DFT results

[DFT (r2SCAN)] MoWN2 [P4/mmm, no. 123]: density of states within about 0.2 eV of the Fermi energy = 0.652 states/eV per atom, Fermi velocity averaged over the Fermi surface = 5.739 10⁵ m/s